First-principles data

* Li<sub>2</sub>Si<sub>3</sub>O<sub>7</sub> (Pbcm), +0.8% [100] uniaxial strain: HSE06 calculated electronic band gap 7.16 eV
* weberite-type NbLa<sub>3</sub>O<sub>7</sub> (Pnma), biaxially strained by +2.4% in the (100) plane, cell otherwise fixed: HSE06 calculated electronic band gap 4.54 eV [observed: unstrained NbLa3O7 (phase not stated): band gap 3.9 eV (powder)]
* graphite (C) (P6<sub>3</sub>/mmc): rVV10 calculated electronic band gap 0.00 eV [observed: band gap 0.0 eV (graphite, 0 K)]
* Cd<sub>2</sub>Si<sub>2</sub>PAs<sub>3</sub> (Cm), P1 ordering, 50% unlike pairs: HSE06 calculated electronic band gap 0.00 eV
* Li<sub>3</sub>PtNb<sub>2</sub> (Pmm2), in the unit cell of Nb<sub>2</sub>PtPd<sub>3</sub>: HSE06 calculated electronic band gap 0.00 eV
* Hg<sub>2</sub>PbZn<sub>3</sub>S<sub>6</sub> (P1): optB86b-vdW calculated electronic band gap 0.80 eV
* ordered ZnSe<sub>0.5</sub>S<sub>0.5</sub> (P-4m2): DD-RSH-CAM calculated electronic band gap 3.32 eV
* La4IrO7 (C2/m): BEEF-vdW calculated electronic band gap 0.00 eV
* GaRu<sub>3</sub>Ge<sub>2</sub> (P6/mmm), P6/mmm ordering, 30% unlike pairs: HSEsol calculated electronic band gap 0.00 eV
* PtSn<sub>2</sub>Te<sub>6</sub> (P-3m1), biaxially strained by -3.6% in the (10-10) plane, cell otherwise fixed: r²SCAN+rVV10 calculated electronic band gap 0.00 eV
* HfAg<sub>2</sub>Rb<sub>2</sub>Se<sub>4</sub> (C222): HSE06 calculated electronic band gap 2.48 eV
* Cd<sub>2</sub>Ba<sub>7</sub>Li<sub>2</sub>P<sub>12</sub>O<sub>40</sub> (P-1): PBEsol calculated electronic band gap 4.03 eV
* Sn<sub>2</sub>Ge<sub>2</sub>SeTe<sub>3</sub> (Pm), uniaxial [010] strain of +1.6%, laterally clamped: r²SCAN0 calculated electronic band gap 1.57 eV
* AgErTe<sub>2</sub> (P-42<sub>1</sub>m): PBEsol+U calculated electronic band gap 0.00 eV
* Rh3MnAs4 (Pm): r²SCAN+SOC calculated electronic band gap 0.00 eV
* NiAs-type MgS (P63/mmc): HSE06 calculated electronic band gap 4.45 eV
* V2Nb2S5Se3 (Pm), spins ferromagnetic: r²SCAN+D3(BJ) calculated electronic band gap 0.00 eV
* FeCo2Pb (Fm-3m), on the lattice of FeCo2Ga: BEEF-vdW calculated electronic band gap 0.00 eV
* AuPdV<sub>2</sub> (P4/mmm): HSE06 calculated electronic band gap 0.00 eV
* Ag<sub>2</sub>Ba<sub>2</sub>S<sub>2</sub>Se (C2/m): M08-SO calculated electronic band gap 3.65 eV
* Ga<sub>2</sub>In<sub>3</sub>Sc<sub>2</sub>N<sub>7</sub> (I4mm), pressure: 4 GPa: PBEsol calculated electronic band gap 0.00 eV
* rocksalt TlCl, (110) biaxial strain, ε = +2%: HSE06 calculated electronic band gap 3.32 eV [observed: unstrained TlCl (cubic, Pm-3m): band gap 3.2 eV]
* ZrScP<sub>2</sub> (R-3m): HSE06 calculated electronic band gap 0.00 eV
* Al<sub>4</sub>NPAs<sub>2</sub> (P3m1), in the unit cell of Ga<sub>4</sub>NPAs<sub>2</sub>: vdW-DF-C09 calculated electronic band gap 0.00 eV
* PdGe<sub>4</sub> (Ccce): PBEsol calculated electronic band gap 0.00 eV
* ZnNi<sub>8</sub> (I4/mmm), -1% [110] uniaxial strain: PBEsol calculated electronic band gap 0.00 eV
* Pt<sub>2</sub>VSSe<sub>5</sub> (P3m1), FM state: HSE06 calculated electronic band gap 0.00 eV
* ZrV2C2 (Immm): HSE06 calculated electronic band gap 0.00 eV
* ordered Ga<sub>0.5</sub>Al<sub>0.5</sub>N (C2/m): HSE06 calculated electronic band gap 1.37 eV
* Be<sub>7</sub>HgS<sub>6</sub>Se<sub>2</sub> (P3m1): SOGGA11-X calculated electronic band gap 3.94 eV
* SnPtO4 (Cmmm), -1.5% biaxial strain in the (100) plane: HSE06 calculated electronic band gap 1.56 eV
* CdSrF<sub>4</sub> (Cmcm): HSE06 calculated electronic band gap 5.60 eV